DFT results

Crystal  System  Method  Result
ZrO<sub>2</sub>:Al (Pca2₁, 6.25% cation-site substitution, 1.56% of O sites vacant for charge balance)  epitaxially strained to the (001) plane of the polar phase at -2% biaxial strain, in its own lowest-energy orientation, single Zr<sub>30</sub>Al<sub>2</sub>O<sub>63</sub> SQS  r²SCAN+rVV10  average QTAIM atomic charge of Al 2.59 e; average QTAIM atomic charge of Zr 2.69 e; average QTAIM atomic charge of O -1.36 e
zinc blende AlN with Zn on 8.33% of the cation sites and Ti on 8.33% of the cation sites  stress-free, one quasi-random Al40Zn4Ti4N48 cell  r²SCAN+rVV10  average QTAIM atomic charge of Al 2.49 e; average QTAIM atomic charge of Ti 2.03 e; average QTAIM atomic charge of Zn 1.07 e; average QTAIM atomic charge of N -2.33 e
monoclinic (P21/c) Hf0.5Zr0.5O2 with Al on 6.25% of the cation sites and compensating vacancies on 1.56% of the O sites  clamped to the polar phase's (001) plane at +2% biaxial strain, in its own lowest orientation, one quasi-random Hf15Zr15Al2O63 cell  r²SCAN+rVV10  average QTAIM atomic charge of Al 2.59 e; average QTAIM atomic charge of Hf 2.72 e; average QTAIM atomic charge of Zr 2.68 e; average QTAIM atomic charge of O -1.37 e
Zn/O co-substituted wurtzite Al<sub>0.75</sub>Sc<sub>0.25</sub>N (8.33% of cation sites Zn, 8.33% of anion sites O)  σ = 0, single SQS configuration, Al<sub>32</sub>Sc<sub>12</sub>Zn<sub>4</sub>N<sub>44</sub>O<sub>4</sub>  r²SCAN+rVV10  average QTAIM atomic charge of Al 2.50 e; average QTAIM atomic charge of Zn 1.11 e; average QTAIM atomic charge of Sc 1.90 e; average QTAIM atomic charge of N -2.30 e; average QTAIM atomic charge of O -1.51 e
layered hexagonal AlN doped with 8.33 cat% Gd, held flat  in-plane cell vectors of the wurtzite phase's (0001) plane scaled by +3% biaxial strain, one special quasi-random Al<sub>44</sub>Gd<sub>4</sub>N<sub>48</sub> cell  r²SCAN+rVV10  average QTAIM atomic charge of Al 2.52 e; average QTAIM atomic charge of Gd 1.84 e; average QTAIM atomic charge of N -2.46 e
wurtzite-structure Al<sub>0.67</sub>Sc<sub>0.33</sub>N with 16.7% of its cation sites occupied by La  (0001) film, biaxial strain ε = -2%, one quasi-random cation arrangement in an Al<sub>24</sub>Sc<sub>16</sub>La<sub>8</sub>N<sub>48</sub> cell  r²SCAN+rVV10  average QTAIM atomic charge of Al 2.48 e; average QTAIM atomic charge of Sc 1.87 e; average QTAIM atomic charge of La 1.80 e; average QTAIM atomic charge of N -2.16 e
rock-salt AlN co-doped with 16.7 at.% Zn and 16.7 at.% Si (cation basis)  σ = 0, single SQS configuration, Al<sub>32</sub>Zn<sub>8</sub>Si<sub>8</sub>N<sub>48</sub>  r²SCAN+rVV10  average QTAIM atomic charge of Al 2.54 e; average QTAIM atomic charge of Si 3.14 e; average QTAIM atomic charge of Zn 1.22 e; average QTAIM atomic charge of N -2.42 e
wurtzite Al<sub>0.75</sub>Sc<sub>0.25</sub>N with 4.17% Mg and 4.17% Hf on the cation sublattice  σ = 0, single SQS configuration, Al<sub>32</sub>Sc<sub>12</sub>Hf<sub>2</sub>Mg<sub>2</sub>N<sub>48</sub>  r²SCAN+rVV10  average QTAIM atomic charge of Al 2.49 e; average QTAIM atomic charge of Hf 2.32 e; average QTAIM atomic charge of Sc 1.89 e; average QTAIM atomic charge of Mg 1.69 e; average QTAIM atomic charge of N -2.30 e
wurtzite-structure AlN with 2.08% of its cation sites occupied by B  σ = 0, single SQS configuration, Al<sub>47</sub>BN<sub>48</sub>  r²SCAN+rVV10  average QTAIM atomic charge of Al 2.50 e; average QTAIM atomic charge of B 2.19 e; average QTAIM atomic charge of N -2.49 e
wurtzite-structure AlN with 33.3% of its cation sites occupied by Y  (0001) film, biaxial strain ε = -3%, one quasi-random cation arrangement in an Al<sub>32</sub>Y<sub>16</sub>N<sub>48</sub> cell  r²SCAN+rVV10  average QTAIM atomic charge of Al 2.49 e; average QTAIM atomic charge of Y 1.94 e; average QTAIM atomic charge of N -2.30 e
wurtzite AlN with 16.7% Ca and 16.7% Zr on the cation sublattice  (0001) film, biaxial strain ε = +1%, one quasi-random cation arrangement in an Al<sub>32</sub>Ca<sub>8</sub>Zr<sub>8</sub>N<sub>48</sub> cell  r²SCAN+rVV10  average QTAIM atomic charge of Al 2.48 e; average QTAIM atomic charge of Ca 1.44 e; average QTAIM atomic charge of Zr 2.27 e; average QTAIM atomic charge of N -2.27 e
wurtzite-phase AlN in which phosphorus occupies 8.33% of the anion positions  relaxed lattice, Al<sub>48</sub>P<sub>4</sub>N<sub>44</sub> simulation cell  r²SCAN+rVV10  average QTAIM atomic charge of Al 2.48 e; average QTAIM atomic charge of N -2.49 e; average QTAIM atomic charge of P -2.37 e
layered hexagonal (held flat) AlN with Mg on 4.17% of the cation sites and Ti on 4.17% of the cation sites  stress-free, one quasi-random Al44Mg2Ti2N48 cell  r²SCAN+rVV10  average QTAIM atomic charge of Al 2.53 e; average QTAIM atomic charge of Mg 1.71 e; average QTAIM atomic charge of Ti 2.07 e; average QTAIM atomic charge of N -2.47 e
wurtzite AlN with 8.33% Mg and 8.33% Si on the cation sublattice  (0001) film, biaxial strain ε = -3%, one quasi-random cation arrangement in an Al<sub>40</sub>Mg<sub>4</sub>Si<sub>4</sub>N<sub>48</sub> cell  r²SCAN+rVV10  average QTAIM atomic charge of Al 2.50 e; average QTAIM atomic charge of Mg 1.69 e; average QTAIM atomic charge of Si 3.16 e; average QTAIM atomic charge of N -2.49 e
charge-compensated Al/Ti co-doped polar orthorhombic ZrO<sub>2</sub> (Pca2_1) with Al on 12.5% and Ti on 6.25% of cation sites and vacancies on 3.12% of O sites  σ = 0, single SQS configuration, Zr<sub>26</sub>Al<sub>4</sub>Ti<sub>2</sub>O<sub>62</sub>  r²SCAN+rVV10  average QTAIM atomic charge of Al 2.59 e; average QTAIM atomic charge of Zr 2.68 e; average QTAIM atomic charge of Ti 2.34 e; average QTAIM atomic charge of O -1.37 e
rock salt Al0.67Sc0.33N with compensating vacancies on 4.17% of the cation sites and compensating vacancies on 4.17% of the N sites  σ = 0, single SQS configuration, Al<sub>30</sub>Sc<sub>16</sub>N<sub>46</sub>  r²SCAN+rVV10  average QTAIM atomic charge of Al 2.52 e; average QTAIM atomic charge of Sc 1.88 e; average QTAIM atomic charge of N -2.30 e
wurtzite AlN with Sc on 29.2% of the cation sites  stress-free, one quasi-random Al34Sc14N48 cell  r²SCAN+rVV10  average QTAIM atomic charge of Al 2.50 e; average QTAIM atomic charge of Sc 1.88 e; average QTAIM atomic charge of N -2.32 e
B3-type AlN with B at 6.25% cation-site occupancy  σ = 0, single SQS configuration, Al<sub>45</sub>B<sub>3</sub>N<sub>48</sub>  r²SCAN+rVV10  average QTAIM atomic charge of Al 2.49 e; average QTAIM atomic charge of B 2.17 e; average QTAIM atomic charge of N -2.47 e
polar orthorhombic (Pca21) HfO2 with Al on 3.12% of the cation sites and F on 1.56% of the anion sites  stress-free, one quasi-random Hf31AlO63F cell  r²SCAN+rVV10  average QTAIM atomic charge of Al 2.60 e; average QTAIM atomic charge of Hf 2.73 e; average QTAIM atomic charge of O -1.37 e; average QTAIM atomic charge of F -0.87 e
wurtzite AlN with 4.17% Zn and 4.17% Sn on the cation sublattice  σ = 0, single SQS configuration, Al<sub>44</sub>Zn<sub>2</sub>Sn<sub>2</sub>N<sub>48</sub>  r²SCAN+rVV10  average QTAIM atomic charge of Al 2.50 e; average QTAIM atomic charge of Zn 1.09 e; average QTAIM atomic charge of Sn 2.05 e; average QTAIM atomic charge of N -2.42 e
layered hexagonal (held flat) Al0.67Sc0.33N with Mg on 2.08% of the cation sites and Hf on 2.08% of the cation sites  stress-free, one quasi-random Al30Sc16HfMgN48 cell  r²SCAN+rVV10  average QTAIM atomic charge of Al 2.51 e; average QTAIM atomic charge of Sc 1.88 e; average QTAIM atomic charge of Mg 1.70 e; average QTAIM atomic charge of Hf 2.36 e; average QTAIM atomic charge of N -2.28 e
layered hexagonal Al<sub>0.75</sub>Sc<sub>0.25</sub>N doped with 8.33 cat% La, held flat  in-plane cell vectors of the wurtzite phase's (0001) plane scaled by +1% biaxial strain, one special quasi-random Al<sub>32</sub>Sc<sub>12</sub>La<sub>4</sub>N<sub>48</sub> cell  r²SCAN+rVV10  average QTAIM atomic charge of Al 2.50 e; average QTAIM atomic charge of La 1.74 e; average QTAIM atomic charge of Sc 1.86 e; average QTAIM atomic charge of N -2.28 e
wurtzite AlN with 8.33% Zn and 8.33% Si on the cation sublattice  σ = 0, single SQS configuration, Al<sub>40</sub>Zn<sub>4</sub>Si<sub>4</sub>N<sub>48</sub>  r²SCAN+rVV10  average QTAIM atomic charge of Al 2.50 e; average QTAIM atomic charge of Zn 1.10 e; average QTAIM atomic charge of Si 3.14 e; average QTAIM atomic charge of N -2.44 e
orthorhombic HfO<sub>2</sub> (Pbcn, nonpolar) with cation substitution levels of 6.25% Al and 3.12% Ce and a compensating O-site vacancy fraction of 1.56%  σ = 0, single SQS configuration, Hf<sub>29</sub>Al<sub>2</sub>CeO<sub>63</sub>  r²SCAN+rVV10  average QTAIM atomic charge of Al 2.59 e; average QTAIM atomic charge of Hf 2.73 e; average QTAIM atomic charge of Ce 2.41 e; average QTAIM atomic charge of O -1.38 e